When interstitial copper complexed with substitutional silicon on the hafnium site in baddeleyite-type hafnium oxide (charge 0, spin 1/2, about C1 symmetry, nucleus: O with 1 Si at 1.64 Å and 2 Hf at 2.08 to 2.19 Å, 3.1 Å from the atom with the most spin) is calculated with HSE06, the isotropic ¹⁷O hyperfine coupling a is -38.1 MHz, the axial ¹⁷O hyperfine coupling b (A∥ = a + 2b) is -5.49 MHz, the quadrupole coupling eQVzz/h of ¹⁷O is -2.73 MHz, the field-gradient asymmetry η is 0.81, the net spin on the atom (in its Voronoi cell) is 0.033 electrons and the net s spin on the atom (in its PAW sphere) is 0.004 electrons. We ran r²SCAN on HSE06 geometries on substitutional tin on the zirconium site in m-zirconia (charge -1, spin 1/2, about C1 symmetry, nucleus: O with 3 Zr at 2.13 to 2.21 Å and 1 Sn at 2.32 Å, 2.32 Å from the atom with the most spin) (remark: this charge is never the stable one; in a test radical the isotropic part was over 25% off the all-electron value) and found that its isotropic ¹⁷O hyperfine coupling a is -97.9 MHz and its axial ¹⁷O hyperfine coupling b (A∥ = a + 2b) is -10.7 MHz. When Pt on Al's site in alpha-Al2O3 (R-3c) (charge -2, spin 1/2, about C1 symmetry, nucleus: O with 3 Al at 1.76 to 1.89 Å and 1 Pt at 2.02 Å, 2.02 Å from the atom with the most spin) is calculated with DD-PBE0 on HSE06 geometries (remark: this charge is never the stable one), the isotropic ¹⁷O hyperfine coupling a is -7.06 MHz, the axial ¹⁷O hyperfine coupling b (A∥ = a + 2b) is -5.98 MHz, the quadrupole coupling eQVzz/h of ¹⁷O is 1.71 MHz and the net spin on the atom (in its Voronoi cell) is 0.036 electrons.